cubic PtAl₂ in Fm3̄m, #225, point defect Li(Pt), rich limits set by the pure elements or spontaneous vacancies, ignoring other compounds by PBEsol on r2SCAN geometries (remark: not checked against measurements) => defect formation energy of dissolved Li, Pt-rich chemical potentials, bulk Li reference 3.40 eV, defect formation energy of dissolved Li, Al-rich chemical potentials, bulk Li reference 0.80 eV
Pd2Si in P-62m, Sn on Pd's site, the lowest of the inequivalent sites by PBEsol on r2SCAN geometries (remark: not checked against measurements) => solution energy of Sn relative to bulk Sn and bulk Pd 1.57 eV
hexagonal TaSi₂ in P6₂22, #180, C bound to the Ta vacancy, C next to 4 Si, including the vacancy's formation, C taken from diamond, removed Ta referred to the pure element by PBEsol on rescaled r2SCAN geometries (remark: not checked against measurements) => E_sol (no ZPE) 5.72 eV
cubic ScAl in Pm3̄m, #221, point defect Si(Sc) by r2SCAN (remark: not checked against measurements; may not be converged with the cell's size) => solution energy of Si relative to bulk Si and bulk Sc 1.62 eV
cubic Mo₃Al in Pm3̄n, #223, point defect Heᵢ, most stable site, He taken from He gas by RPBE on rescaled r2SCAN geometries (remark: not checked against measurements) => E_sol (no ZPE) 5.14 eV, ΔE_sol (with r2SCAN ZPE correction) 5.23 eV
interstitial Y atom in amorphous SiOC with 9% C and no H, charge +1, Fermi level at mid-gap, mean over cells' lowest sites by DD-PBE0 on r2SCAN geometries (remark: not checked against measurements; the glass is a bond-switching model) => formation energy with μ_Y set to the energy of an isolated Y atom -5.77 eV
Nb interstitial in a-TaC, relaxed from the largest voids, mean over sites by r2SCAN (remark: not checked against measurements; a learned potential made the glass; an estimate, as the glass settled further at some sites; the glass settled further at some sites) => solution energy with bulk niobium as the reference state -1.36 eV
NiSi2 in Fm-3m, interstitial Ta by r2SCAN (remark: not checked against measurements) => E_sol(Ta) vs. bulk Ta 0.69 eV
an extra Fe atom in organosilicate glass (SiCOH) with CH2 as a quarter of its bridges, charge -1, Fermi level at mid-gap, mean over cells' lowest sites by r2SCAN+rVV10 on r2SCAN geometries (remark: not checked against measurements; the glass is a bond-switching model) => solution energy with bulk iron as the reference state 4.56 eV, formation energy with μ_Fe set to the energy of an isolated Fe atom -0.32 eV
hexagonal HfB₂ in P6/mmm, #191, point defect Ti(Hf), rich limits set by the pure elements or spontaneous vacancies, ignoring other compounds by RPBE on r2SCAN geometries (remark: not checked against measurements; may not be converged with the cell's size) => defect formation energy of dissolved Ti, Hf-rich chemical potentials, bulk Ti reference 0.08 eV, defect formation energy of dissolved Ti, B-rich chemical potentials, bulk Ti reference -2.86 eV
orthorhombic Mo₂C in Pbcn, #60, point defect In(C), rich limits set by the pure elements or spontaneous vacancies, ignoring other compounds by PBEsol on r2SCAN geometries (remark: not checked against measurements) => defect formation energy of dissolved In, Mo-rich chemical potentials, bulk In reference 7.25 eV, defect formation energy of dissolved In, C-rich chemical potentials, bulk In reference 7.86 eV
hexagonal WC in P6̄m2, #187, point defect In(C), rich limits set by the pure elements or spontaneous vacancies, ignoring other compounds by r2SCAN (remark: not checked against measurements) => defect formation energy of dissolved In, W-rich chemical potentials, bulk In reference 10.63 eV, defect formation energy of dissolved In, C-rich chemical potentials, bulk In reference 11.09 eV
orthorhombic IrSi in Pnma, #62, point defect Al(Si) by PBEsol on r2SCAN geometries (remark: not checked against measurements) => solution energy of Al relative to bulk Al and bulk Si 0.35 eV
tetragonal MoSi₂ in I4/mmm, #139, point defect Rh(Mo), rich limits set by the pure elements or spontaneous vacancies, ignoring other compounds by PBEsol on r2SCAN geometries (remark: not checked against measurements; may not be converged with the cell's size) => defect formation energy of dissolved Rh, Mo-rich chemical potentials, bulk Rh reference 1.04 eV, defect formation energy of dissolved Rh, Si-rich chemical potentials, bulk Rh reference -0.77 eV
hexagonal Re in P6₃/mmc, #194, point defect Zr(Re) by PBEsol on r2SCAN geometries (remark: not checked against measurements) => E_sol(Zr) vs. bulk Zr 1.12 eV
Re interstitial in a-TiB₂, relaxed from the largest voids, mean over sites by r2SCAN (remark: not checked against measurements; a learned potential made the glass; the glass settled further at some sites) => solution energy with bulk rhenium as the reference state -0.38 eV
cubic TiC in Fm3̄m, #225, titanium-site vanadium, rich limits set by the pure elements or spontaneous vacancies, ignoring other compounds by r2SCAN (remark: not checked against measurements) => defect formation energy of dissolved V, Ti-rich chemical potentials, bulk V reference -0.52 eV, defect formation energy of dissolved V, C-rich chemical potentials, bulk V reference -1.32 eV
trigonal W₂C in P3̄1m, #162, N bound to the W vacancy, N next to 5 W and 2 C, including the vacancy's formation, N taken from N2 gas, removed W referred to the pure element by RPBE on rescaled r2SCAN geometries (remark: not checked against measurements) => E_sol (no ZPE) 1.84 eV, ΔE_sol (with r2SCAN ZPE correction) 1.87 eV
hexagonal TaN in P6̄m2, #187, Cl bound to the Ta vacancy, Cl next to 6 N and 7 Ta, including the vacancy's formation, Cl taken from HCl with release of H2, removed Ta referred to the pure element by RPBE on rescaled r2SCAN geometries (remark: not checked against measurements) => E_sol (no ZPE) 7.65 eV, ΔE_sol (with r2SCAN ZPE correction) 7.66 eV
hexagonal VN in P6̄m2, #187, point defect Y(V), rich limits set by the pure elements or spontaneous vacancies, ignoring other compounds by r2SCAN (remark: not checked against measurements; a structure wasn't relaxed in its final electronic state) => defect formation energy of dissolved Y, V-rich chemical potentials, bulk Y reference 3.80 eV, defect formation energy of dissolved Y, N-rich chemical potentials, bulk Y reference 1.09 eV
Ge interstitial in a-Ta₃N₅, charge +4, Fermi level at mid-gap, mean over cells' lowest sites by PBEsol on r2SCAN geometries (remark: not checked against measurements; a learned potential made the glass) => solution energy with bulk germanium as the reference state -1.52 eV, formation energy with μ_Ge set to the energy of an isolated Ge atom -5.67 eV
WN in Pm-3m, Sc on W's site by r2SCAN (remark: not checked against measurements) => solution energy of Sc relative to bulk Sc and bulk W -0.82 eV
an extra Ta atom in fluorosilicate glass (SiOF) with 7% F, charge +2, Fermi level at mid-gap, mean over cells' lowest sites by r2SCAN+rVV10 on r2SCAN geometries (remark: not checked against measurements; the glass is a bond-switching model) => solution energy with bulk tantalum as the reference state 5.20 eV, formation energy with μ_Ta set to the energy of an isolated Ta atom -3.11 eV
cubic Mo₃Si in Pm3̄n, #223, point defect Hf(Mo) by RPBE on r2SCAN geometries (remark: not checked against measurements) => solution energy of Hf relative to bulk Hf and bulk Mo 0.00 eV
extra rhodium atom in amorphous SiOₓ where x = 1.75, charge 0, mean over cells' lowest sites by r2SCAN+rVV10 on r2SCAN geometries (remark: not checked against measurements; the glass is a bond-switching model) => solution energy with bulk rhodium as the reference state 2.35 eV, formation energy with μ_Rh set to the energy of an isolated Rh atom -3.44 eV
x = 1.5 composition of a-SiOₓ modeled by Si₄₄O₆₆, one N2 molecule, at one cell's lowest site, centred 3.11 Å from the nearest atom of the undisturbed glass, closest contact N to O 3.08 Å by rev-vdW-DF2 on r2SCAN+rVV10 geometries (remark: not checked against measurements; the glass is a bond-switching model) => dissolution energy (referenced to the free gas, negative if favorable) -0.25 eV
TiTaN2 in I41/amd, Cr on Ti's site, an ordered alloy by RPBE on r2SCAN geometries (remark: not checked against measurements) => solution energy of Cr relative to bulk Cr and bulk Ti 2.64 eV
amorphous SnO2, one Kr atom, at one cell's lowest site, centred 2.69 Å from the nearest atom of the undisturbed glass, closest contact Kr to O 2.83 Å by rev-vdW-DF2 on r2SCAN+rVV10 geometries (remark: not checked against measurements; a learned potential made the glass) => dissolution energy (referenced to the free gas, negative if favorable) 0.49 eV
cubic RuSi in Pm3̄m, #221, point defect Na(Si), rich limits set by the pure elements or spontaneous vacancies, ignoring other compounds by optB86b-vdW on r2SCAN geometries (remark: not checked against measurements; may not be converged with the cell's size) => defect formation energy of dissolved Na, Ru-rich chemical potentials, bulk Na reference 0.75 eV, defect formation energy of dissolved Na, Si-rich chemical potentials, bulk Na reference 1.35 eV
cubic Co in Fm3̄m, #225, bound vacancy–sulfur pair, ferromagnetic, S next to 12 Co, including the vacancy's formation, S taken from S2 gas by RPBE (remark: not checked against measurements; it has a very soft mode at the vacancy, so its vibrations are rough) => zero-point-corrected energy of solution ΔE_sol 0.44 eV
orthorhombic ZrSi₂ in Cmcm, #63, point defect Sn(Zr) by optB86b-vdW on r2SCAN geometries (remark: not checked against measurements) => solution energy of Sn relative to bulk Sn and bulk Zr 4.94 eV
trigonal V₂N in P3̄1m, #162, point defect Si(V) by optB86b-vdW on r2SCAN geometries (remark: not checked against measurements) => solution energy of Si relative to bulk Si and bulk V 2.53 eV